First-principles data

Calculations on a (001)-oriented surface of SbPO₄ (#129) with r²SCAN+rVV10 yield an ionization potential of 7.8 eV.